Crystal & Symmetry & Case & Functional & Result \\
\hline
SrCr$_{2}$P$_{2}$ & I4/mmm & - & PBEsol & density of states within about 0.4 eV of the Fermi level 0.690 states/eV per atom; largest spin moment on one atom 1.346 μB \\
ScPt$_{2}$Ag & I4/mmm & neutral vacant scandium site, supercell of 32 atoms & PBEsol & density of states within about 0.4 eV of the Fermi level 0.381 states/eV per atom \\
Ga2Sn2Bi & I4/mmm & - & mBEEF & density of states within about 0.4 eV of the Fermi level 0.523 states/eV per atom \\
Fe$_{2}$NiAl$_{3}$ & P4/mmm & - & LDA & density of states within about 0.4 eV of the Fermi level 0.869 states/eV per atom; spin polarisation near the Fermi level -21.26 %; largest spin moment on one atom 0.307 μB \\